According to PET-OMat-S (machine-learned potential), Hf3ZrIr2Ga6 in R3m has a Hill shear modulus of 67.84 GPa, a Young's modulus (Voigt–Reuss–Hill average) of 176.2 GPa, a frequency of the highest optical mode at Γ in the computed cell of 299.8 cm^-1, an energy of mixing ΔE_mix (reference states: Hf₂IrGa₃ and Zr₂IrGa₃, both in space group R3̄m) of 0.433 meV/atom, a polycrystalline Poisson's ratio ν (Hill average) of 0.299 and a longitudinal sound velocity v_l (polycrystalline) of 4.492 km s⁻¹.
According to r2SCAN, Al substituting for Ge (site 4 of 5) in Ge5Si2C in Pm (5% Al) has a near-Fermi-level density of states (DOS, window half-width ≈ 0.4 eV) of 0.135 states/eV per atom.
According to LDA, Au₈Al(101) surface in I4/mmm (10.8 Å thick film) (remark: doubtful: it includes the strain energy of another functional's geometry) has a specific surface energy of 1.6 J m-2.
According to r2SCAN+SOC, GdAl₂Si₂ in P3̄m1 has a total magnetic moment per atom of 1.4 μ_B/atom.
At the r2SCAN level, Ag₄C₄N₄Te₃S in Pm shows an atomic volume of 25 A^3/atom.
According to HISS, ZnGaAlS₄ in I4̄ has a calculated maximum gap around the Fermi energy of 4.696 eV and a calculated HOMO-LUMO gap of 4.696 eV.
According to r2SCAN-L, a cadmium atom occupying a tantalum lattice site in TaMoN in P4/nmm (substituted fraction x = 1/8) (remark: doubtful: it includes the strain energy of another functional's geometry) has a substitution energy of 3.3 eV.
At the PBEsol level, the neutral silicon vacancy (next to 1 Ge and 3 Sn) in SnGeSi₃ in C2/m (30 atoms/cell) shows an avg. 1NN radial relaxation around the defect (+ outward, − inward) of -0.406 Å and a maximum displacement of a host atom from its unrelaxed position of 0.429 Å.
According to PBEsol, magnesium at a substitutional site in rhombohedral Sb in R3̄m (substituted fraction x = 1/32) has a substitution energy of 0.0 eV.
At the r2SCAN+D3(BJ) level, AlBiSe in P2₁/m shows an atomic volume of 30 A^3/atom.
At the r2SCAN level, a neutral N vacancy (site 4 of 7) in In2Ga2Al3N7 in R3m (42-atom cell) shows an avg. 1NN radial relaxation around the defect (+ outward, − inward) of -0.058 Å and a maximum displacement of a host atom from its unrelaxed position of 0.209 Å.
At the HSE06+D3(BJ) level, Nb₄Se₃S₅ in Cm shows a calculated energy gap of 0.0 eV.
At the PBEsol level, Ta₂WN₃(112̄0) surface in P6̄m2 (5.8 Å thick film) shows a work function φ of 4.5 eV.
According to PBEsol+D3, body-centered tetragonal Ga(110) surface (10.0 Å thick film) (remark: doubtful) has a near-Fermi-level density of states (DOS, window half-width ≈ 0.2 eV) of 0.543 states/eV per atom.
At the PET-OMat-S (machine-learned potential) level, GeSiC in I4̄m2 shows an atomic volume of 14 A^3/atom.
At the r2SCAN level, BaIrGe in P4/nmm shows a lattice parameter a of 4.200 Å and a lattice constant c of 10.03 Å.